First-principles data

According to RPBE//rev-vdW-DF2, SiH3SiH2 adsorbed on F-precovered Ir(211) with 12.8 F atoms per nm² (A = 1.09 nm²) (remark: the same calculation in rev-vdW-DF2 missed its lab check on clean surfaces; the layer rearranges into a higher form than its reference, and a lower one may exist; an adsorbate has partly split; an adsorbed state may be short-lived) has a formation energy relative to SiH4(g) and H2(g) of 0.27 eV. According to rev-vdW-DF2, CH2CH2I adsorbed on Cl-precovered Ru(0001) with 5.9 Cl atoms per nm² (A = 1.02 nm²) (remark: this method missed its lab check on clean surfaces) has a formation energy (gas-phase references: CH4, HI, H2) of 1.05 eV. According to r2SCAN+rVV10//rev-vdW-DF2, Rh(CO) on Al/Rh-terminated RhAl(110) in the presence of preadsorbed Al(CH3) (5.9 × 10¹⁴ cm⁻²) (A = 1.01 nm²) (remark: the same calculation in rev-vdW-DF2 missed its lab check on clean surfaces) has a formation energy referenced to solid Rh and gas-phase CH4, H2O and H2 of -0.10 eV and a change in adsorption energy relative to the clean surface (positive = weaker binding) of -2.02 eV. At the optB88-vdW//rev-vdW-DF2 level, NiCp adsorbed on Si-terminated NiSi2(111) precovered with 15.6 Si per nm² (A = 1.15 nm²) (remark: the same calculation in rev-vdW-DF2 missed its lab check on clean surfaces) shows a formation energy referenced to solid Ni and gas-phase CH4 and H2 of 5.06 eV and a change in adsorption energy relative to the clean surface (positive = weaker binding) of 0.43 eV.